First-principles data

Calculations on diffusion of the Sc vacancy along the coincidence interface of Al3Sc(111) with Ta-terminated WC-type TaN(0001) (matched at 1:4 surface cells, rotated by 0°, TaN strained by -1.6% and -1.6%) with GGA-PBEsol (remark: the same calculation in r2SCAN missed its lab check; an idealized interface) yield an E_segr vs the same defect in bulk Al3Sc (<0 = bound) of 0.20 eV.

With RPBE, we obtain for diffusion of the interstitial O along the Σ3 (112)[1-10] symmetric tilt grain boundary in L12 Al3Sc (remark: not checked against measurements) an E_segr vs the same defect in bulk Al3Sc (<0 = bound) of -1.04 eV.

With RPBE, we obtain for diffusion of the Al vacancy along the coincidence interface of Al3Sc(111) with N-terminated TiN(111) (matched at 1:4 surface cells, rotated by 0°, TiN strained by -3.4% and -3.4%) (remark: the same calculation in r2SCAN missed its lab check; an idealized interface) an E_segr vs the same defect in bulk Al3Sc (<0 = bound) of -0.47 eV.

Calculations on diffusion of the interstitial H along the coincidence interface of Al3Sc(111) with O-terminated α-quartz SiO2(0001) (matched at 3:4 surface cells, rotated by 30°, SiO2 strained by 1.7% and 1.7%) with r²SCAN (remark: this method missed its lab check; an idealized interface; a lower structure may exist) yield an E_segr vs the same defect in bulk Al3Sc (<0 = bound) of -1.41 eV.

With RPBE, we obtain for diffusion of the Sc vacancy along the coincidence interface of Al3Sc(111) with Ti(0001) (matched at 1:4 surface cells, rotated by 0°, Ti strained by -1.6% and -1.6%) (remark: the same calculation in r2SCAN missed its lab check; an idealized interface) an E_segr vs the same defect in bulk Al3Sc (<0 = bound) of 0.02 eV.